DFT results

HfGeTe [P4/nmm], no spin
functional: PBE
density: 8.72 g cm⁻³
energy of cohesion: 4.86 eV per atom
density of states at the Fermi energy: 0.23 per eV per atom
measured: HfGeTe (tetragonal, P4/nmm): density = 9.88 g/cm³ (X-ray density)

trigonal BiAl₂AsO₆ [No. 147]
functional: r²SCAN+rVV10
density: 5.42 g cm⁻³
energy of cohesion: 5.34 eV per atom